| Crystal | Symmetry | Case | Method | Remark | Solution enthalpy referenced to the pure solute element [eV] | E_sol at the solubility limit [eV] | Solute misfit volume [Å³ per solute atom] |
|---|---|---|---|---|---|---|---|
| hcp hafnium | P6₃/mmc | dilute Se impurity | r2SCAN | it replaces Hf | -0.35 | 2.45 | -7.4 |